Computed values

transition-state theory on r2SCAN+rVV10 gives bis(dimethylamino)dimethylsilane adsorbed on methylated amorphous SiO2 (a model of SiOCH), with 2.8 Si-CH3 and 1.4 OH per nm² (1.45 nm² cell, gas at 10 Pa) (remark: not checked against measurements; one patch of a glass that a learned potential made; the slab may have a lower form) a log10 of the equilibrium fractional coverage by the intact molecule, ignoring reactions (250 °C) of -6.1.